Computed values

Within DFT-PBE, monoclinic Cd4SnSiO8 (#12) (remark: doubtful: it includes the strain energy of another functional's geometry) is found to have a mixing enthalpy with respect to Imma Cd2SnO4 and Imma Cd2SiO4 of 19.29 meV per atom.